Computed values

At the a mean-field microkinetic model on r2SCAN+rVV10//rev-vdW-DF2 (worse than guessing on published processes) level, thermal ALD of NbSi2 on Si-terminated NbSi2(10-12) from NbH3Cp2, then SiH3N(CH3)2 (doses: 10 Pa for 2 s then 100 Pa for 10 s, with 5 s purges) (remark: this model missed its lab check; the model has no sink for the precursor's carbon, so any that stays limits growth; saturation is unsure, as dense layers rebuild the surface; no growth of NbSi2; that may be false, as this functional puts deposition too far uphill) shows a net areal density of Nb atoms added per cycle at 100 °C of 0.00 atoms/nm² and a net areal density of Si atoms added per cycle at 100 °C of 0.00 atoms/nm².